## polar orthorhombic (Pca21) HfO2 with Ca on 3.12% of the cation sites and compensating vacancies on 1.56% of the O sites, (001) film at -3% biaxial strain, one quasi-random Hf31CaO63 cell, uniform polarization reversal with oxygen crossing the cation planes, through Pbcm
GGA-PBEsol results
remark: the same calculation in r2SCAN+rVV10 missed its lab check; real films switch at far lower fields
intrinsic coercive field from the path's steepest slope (forward): 21.5 MV/cm
intrinsic coercive field from the path's steepest slope (backward): 20.5 MV/cm

## iodine adatom on the (110) surface of tungsten
rev-vdW-DF2 results
zero-point energy change on adsorption: 0.02 eV
net Bader charge on the adsorbate: -0.35 e
work function change on adsorption (one adsorbate per 1.14 nm²): -0.31 eV
highest harmonic wavenumber of the adsorbate: 125 cm-1

## CHCHCHCHC adsorbed on Si-terminated tetragonal MoSi2(112)
r2SCAN+rVV10//rev-vdW-DF2 results
remark: the same calculation in rev-vdW-DF2 missed its lab check; the surface itself rearranges
formation energy (against CH4(g) and H2(g)): 5.67 eV

## the reaction SiHCl* → SiCl* + H* on Rh(211)
RPBE//rev-vdW-DF2 results
activation barrier from the adsorbed reactant: 0.16 eV

## bimolecular gas-phase abstraction step SiCl3 + RhCl3 → SiCl4 + RhCl2
r2SCAN-D4//ωB97X-D3(BJ) results
remark: the same calculation in ωB97M-V missed its lab check on transition metals' reaction enthalpies; a ground state's spin is unsure
reaction enthalpy at 298 K: -220.8 kJ/mol

## gas-phase dissociative ionization e⁻ + RuCpEt(CO) → RuCp(CO)⁺ + C2H5 + 2 e⁻
ωB97M-V//ωB97X-D3(BJ) results
remark: not checked against measurements
thermochemical threshold energy at 0 K: 9.35 eV

## amorphous SiO2 surface with an OH density of 4.1 nm⁻², reaction O-H* + RuCpEt(CO)2 → O-RuEt(CO)2* + CpH (RuCpEt(CO)2 = dicarbonyl(cyclopentadienyl)(ethyl)ruthenium) at a full inhibitor layer of (dimethylamino)trimethylsilane (bound by SiMe3(NMe2) + H* → SiC3H9* + C2H7N; 2.8 per nm²), less one molecule per cell,, slab cell with a surface area of 1.45 nm²
ωB97M-V//r2SCAN+rVV10 results
remark: not checked against measurements; one patch of a glass that a learned potential made; the slab has a lower form
transition-state energy (relative to the separated reactants): 1.25 eV
activation barrier (from the adsorbed state): 2.02 eV
shift of the transition-state energy by the inhibitor (inhibited less uninhibited surface, each at its best site): 0.67 eV
reaction energy (from the separated reactants to the adsorbed products): 0.60 eV
reaction energy (from the separated reactants to the separated products): 1.63 eV

## InGaZnO4 in a low-density amorphous state at 5.24 g/cm³, O atom (bonded to 2 Ga and 1 Zn; 2.88 Å from the defect) at interstitial H (charge +1; as a hydroxyl; nearest metals Ga at 2.5 Å, Ga at 2.6 Å, Zn at 2.6 Å, In at 2.7 Å and Ga at 2.9 Å)
r²SCAN results
remark: not checked against measurements; a learned potential made the glass; without the cell's charged background, about 0.2 eV higher per unit of positive charge; with the core hole its sign may differ
initial-state O 1s binding-energy shift (relative to its element's mean in the defect-free film): 0.36 eV
initial-state O 1s binding-energy shift (relative to the same atom without the defect): 0.34 eV